Computed values

α-cristobalite SiO2(101) slab bearing 4.9 NH2 per square nanometer of surface, band of the C-H stretch of CH3 bonded to N (the lower in wavenumber of 2 such; one mode per cell) at the reacting site after the step N-H* + Hf(NEtMe)4 → N-Hf(NEtMe)3* + HNEtMe, cell area 1.6 nm² by r2SCAN+rVV10 (remark: one of several forms of this termination; the product may have lower forms) -> average interatomic distance in the bonds that stretch 1.104 Å, bond-parallel Cartesian force constant k∥ between the two bonded atoms 26.6 eV/Å²
H/Si(001)-(2×1) (fully covered apart from the reacting sites), band of the Si-Si stretch of SiH3 bonded to Si (one mode per cell) at the reacting site after the step Si2H6(g) → Si2H5* + H* (at the two atoms of one dimer (bare Si and bare Ge)), cell area 2.4 nm² by rev-vdW-DF2 (remark: the product may have lower forms) -> average interatomic distance in the bonds that stretch 2.347 Å